First-principles data

compound	symmetry	method	calculated minimum direct band gap [eV]
monoclinic AuCs5Sn4	Cm, monoclinic	HSE06 hybrid DFT	1.05